Task: estimate the r²SCAN result for HfNb3 (space group P2/m).
Answer: density of states within about 0.2 eV of the Fermi level 1.291 states/eV per atom

Task: estimate the vdW-DF-C09 result for monoclinic Zn2GaAl3O8 (space group Cm) (-2% strain applied along the [001] axis) (remark: doubtful).
Answer: hole mass (harmonic mean over directions) 1.516 m_e